{"formula": "NbWS3Te", "sg": "Pm", "case": "-1% biaxial strain in the (001) plane", "xc": "PBE+D3(BJ)", "mean atomic volume [Å^3/atom]": 19.2}
{"formula": "orthorhombic nickel germanide", "case": "biaxially strained by +1.6% in the (001) plane", "xc": "DFT (PBE)", "first-shell Ni bond distance (max.) [Å]": 2.835, "εzz (z normal to the (001) plane) [%]": -1.720}
{"formula": "La4Zr3O12", "sg": "R-3", "case": "biaxially strained by -1.6% in the (10-10) plane", "xc": "DFT (PBE)", "mean atomic volume [Å^3/atom]": 13.8}
{"formula": "In3GaAlSb5", "sg": "Cm", "xc": "DFT (PBE)", "mean atomic volume [Å^3/atom]": 33.8}